- SiO2 (amorphous, surface OH: 4.1 nm⁻²), those unreacted O-H bonds that were held in place (3 per cell) around the step (O)2HfCl2* + H2O → (O)2HfCl(OH)* + HCl (earlier: HfCl4 binds at O-H and loses Cl as HCl, then the grafted group loses Cl as HCl to another O-H), 1.5 nm² per periodic cell: finite-field PBEsol (remark: not checked against measurements; one small patch, and a learned potential made the glass; the product may have lower forms; each bond is taken as a local mode) total IR intensity of their stretching modes after the reaction step (electric field normal to the surface) 224 km/mol
- H/Si(110) (H-capped everywhere but the reacting site), those unreacted Si-H bonds that were held in place (8 per cell) around the step SiH3Cl(g) → SiH3* + Cl* (at two bonded surface atoms (bare Si and bare Si)), 1.3 nm² per periodic cell: finite-field PBEsol (remark: not checked against measurements; each bond is taken as a local mode) sum of the infrared intensities of their stretching vibrations before the step, for light polarized along the surface normal 59 km/mol